compound, symmetry, case, theory, result
RuNiCuAl₃, "Amm2, #38", -, HSEsol, computed band gap 0.00 eV
AuBPAs, Pmm2, -, PET-OMat-S (machine-learned potential), average volume per atom 16.7 Å^3/atom
TiCuZnCd, "Pmmm, #47", -, r2SCAN, lowest zone-center optical phonon frequency (negative if imaginary) 44.34 cm^-1
Fr₂AgAsCl₆, "Fm3̄m, #225", (001) in-plane biaxial strain of -2.4%, PBEsol, static εr 15.5
Mg₄ZnSSe₄, "R3m, #160", -, PBEsol+U, computed band gap 2.09 eV
ScMn₂Si₂, "I4/mmm, #139", -, PET-OMat-S (machine-learned potential), average volume per atom 14.6 Å^3/atom
CdBi2SiN4, I-42m, at 10 GPa, r2SCAN, "near-Fermi-level density of states (DOS, window half-width ≈ 0.2 eV) 0.075 states/eV per atom"
MnFePtAl, F-43m, -, WC, magnetic moment 1.01 μB per atom
CdPt₅As, "P4/mmm, #123", lattice fixed to that of CdPt₅P, LDA, computed band gap 0.00 eV
TiSi₅C₆, "P3m1, #156", -, r2SCAN, hole effective mass (harmonic mean over directions) 0.750 m_e
HfNbZn₆, "P4/mmm, #123", -, optB88-vdW, "near-Fermi-level density of states (DOS, window half-width ≈ 0.2 eV) 0.491 states/eV per atom"
BaMgAl, "I4/mmm, #139", -, WC, computed band gap 0.00 eV